* BaAl2TiO6 (R32): DFT-PBE formation energy -2.69 eV per atom
* GaAl2 (P-3m1), -2.4% (0001) biaxial strain: DFT (LDA) (remark: doubtful: the k-mesh, or the interpolation on it, may be too coarse) volume 15.7 Å³ per atom
* Cd2SeTe (R3m): DFT-PBEsol energy relative to the P-3m1 structure -101.5 meV/atom
* Sr2LaNbO6 (Pmm2), +1.5% biaxial strain in the (001) plane: DFT-PBEsol energy relative to the unstrained cell 2.413 meV/atom, mean in-plane stress, positive in tension 1.463 GPa